Computed values

2H-AlN, molybdenum interstitial defect, electrically neutral by PBEsol (remark: from a small supercell, whose images affect the defect strongly) → smallest eigenvalue of the on-site force-constant matrix of Mo 28.2 eV/Å², on-site force constant of Mo along the intermediate principal axis 49.1 eV/Å², Mo self-force constant along the stiffest principal axis 49.1 eV/Å²